Calculated properties

alpha-GaN, F–F defect pair (FN–FN), charge +1, spin 1/2, about C1 symmetry, nucleus: Ga with 3 N at 1.95 to 1.99 Å, with the most spin by PBEsol on HSE06 geometries (remark: this charge is never the stable one) => CQ(⁶⁹Ga) 24.8 MHz, site spin magnetisation (Voronoi-cell integration) 0.193 electrons